Simulation summary

Task: estimate the TASK result for V_O near the a-SiO2/a-InGaZnO4 interface (z = 3.1 Å into a-InGaZnO4 (z = 0 at interface 2), bonding neighbors: 1 Ga, 1 In, 1 Zn) (remark: one site in one model; a metastable level in HSE06; the glass itself may hold the carrier; not converged with the cell's size; a lower structure may be missing; the same calculation in HSE06 missed its lab check).
Answer: Fermi level above the amorphous InGaZnO4 VBM at which charge states +2 and +1 have equal formation energy 1.53 eV